Simulation summary

According to LAK on r2SCAN geometries, 4H-SiC (P63mc) with Be on 1.56% of the C sites (7.6×10²⁰ cm⁻³) (periodic array of neutral dopants, site beside 4 Si (quasi-cubic), at the undoped r2SCAN lattice, site symmetry 3m, no spin-orbit coupling) (remark: not checked against measurements; another form is close in energy, and other methods may prefer it; the valence band edge is ill-defined) has a calculated mean energy of the second-lowest minority-spin Be p level in the gap (above the valence band edge) of 1.59 eV, a calculated bottom of the second-lowest minority-spin Be p level in the gap (above the valence band edge) of 1.37 eV, a calculated top of the second-lowest minority-spin Be p level in the gap (above the valence band edge) of 1.77 eV, a filling of the second-lowest minority-spin Be p level in the gap of 0.0 % and a share on Be of the second-lowest minority-spin Be p level in the gap of 26 %.

At the r2SCAN level, an extra Rh atom in amorphous MgSiO3 (charge +2, Fermi level at mid-gap, mean over cells' lowest sites) (remark: not checked against measurements; a learned potential made the glass; the glass settled further in some cells) shows a formation energy in the Rh-rich limit (bulk Rh reference) of 3.80 eV and a solution energy referenced to the isolated Rh atom of -1.60 eV.

At the r2SCAN ΔSCF on r2SCAN+rVV10 geometries level, a C atom (in C6H17HfN2O; bonded to 3 H and C; one of 2 alike) of the adsorbed product of the step O-Hf(NEtMe)3* + H2O → O-Hf(NEtMe)2(OH)* + HNEtMe (earlier: Hf(NEtMe)4 binds at O-H and loses NEtMe as HNEtMe) on amorphous Ta2O5 surface with OH at an areal density of 4.7 nm⁻² (θ = 0.79 nm⁻²) (remark: not checked against measurements; one small patch, and a learned potential made the glass; the surface is metastable, as it has a lower form; the product may have lower forms) shows a BE(C 1s) − BE(C 1s of C bonded to 3 H and one C in Hf(NEtMe)4 gas) of -0.77 eV, a ΔE_i of the C 1s level w.r.t. C bonded to 3 H and C in gaseous Hf(NEtMe)4 of -0.06 eV and a C 1s core-level shift, final-state (screening) term, referenced to C bound to 3 H and C in gaseous TEMAH of -0.71 eV.

According to DD-r2SCAN, Ca on Sn's site in rutile SnO2 in P42/mnm (net spin 3 μB at charge +1 and 2 μB at charge 0) (remark: the spin is unsure; such values missed their lab check) has a vertical transition energy for radiative electron capture, initial charge state +1 of 1.73 eV and an E_abs for hole photoemission to the valence band from q = +1 (vertical) of 2.26 eV.